DFT results

## GeScSe (P4/nmm, tetragonal)
DFT-HSE06 results
theoretical band gap: 0.00 eV

## AlC2KN4 (P-4n2, tetragonal)
DFT-HSE06 results
theoretical band gap: 4.78 eV